HfNbCN (P3m1) / DFT (PBEsol) / density of states within about 0.4 eV of the Fermi level 0.195 states/eV per atom
delta-MoN (P6_3mc), point defect V(Mo)^{0} (site 1 of 2), 32-atom host supercell / DFT (PBE) / density of states within about 0.4 eV of the Fermi level 0.433 states/eV per atom
ZrGeSb (P4/nmm), point defect Zr(i)^{0}, 24-atom host supercell / DFT (PBEsol) / density of states within about 0.4 eV of the Fermi level 0.311 states/eV per atom
Hf2Nb3WN6 (P3m1) / DFT (r2SCAN) (remark: doubtful: the average over energy may be far from the value at the Fermi level itself, and can even change the other way) / density of states within about 0.4 eV of the Fermi level 0.306 states/eV per atom